## TiAl3 (I4/mmm), dissolved Fe, rich limits set by the pure elements or spontaneous vacancies, ignoring other compounds
DFT (r2SCAN) results
remark: this method missed its lab check; this route is in doubt
equilibrium activation energy of diffusion by Al vacancies, from its most stable site (Ti-rich): 2.89 eV
equilibrium activation energy of diffusion by Al vacancies, from its most stable site (Al-rich): 4.80 eV

## Al2Cu (I4/mcm), Mo solute, rich limits from the elemental reference phases or the onset of spontaneous vacancy formation, neglecting secondary compound phases
optB86b-vdW on r2SCAN geometries results
remark: the same calculation in r2SCAN missed its lab check
equilibrium activation energy of diffusion by Al vacancies, from its most stable site (Cu-rich): 1.94 eV
equilibrium activation energy of diffusion by Al vacancies, from its most stable site (Al-rich): 2.37 eV

## AlNi (Pm-3m), W solute, rich limits from the elemental reference phases or the onset of spontaneous vacancy formation, neglecting secondary compound phases
optB86b-vdW on r2SCAN geometries results
remark: the same calculation in r2SCAN missed its lab check
equilibrium activation energy of diffusion by Al vacancies, from its most stable site (Ni-rich): 2.98 eV
equilibrium activation energy of diffusion by Al vacancies, from its most stable site (Al-rich): 4.61 eV

## ScAl3 (Pm-3m), Hf solute, rich limits from the elemental reference phases or the onset of spontaneous vacancy formation, neglecting secondary compound phases
PBEsol on r2SCAN geometries results
remark: the same calculation in r2SCAN missed its lab check; this route is in doubt
equilibrium activation energy of diffusion by Al vacancies, from its most stable site (Al-rich): 5.43 eV
equilibrium activation energy of diffusion by Al vacancies, from its most stable site (Sc-rich): 2.27 eV

## AlRu (Pm-3m), Sn solute, rich limits from the elemental reference phases or the onset of spontaneous vacancy formation, neglecting secondary compound phases
PBEsol on r2SCAN geometries results
remark: the same calculation in r2SCAN missed its lab check; this route is in doubt
equilibrium activation energy of diffusion by Al vacancies, from its most stable site (Ru-rich): 5.58 eV
equilibrium activation energy of diffusion by Al vacancies, from its most stable site (Al-rich): 8.08 eV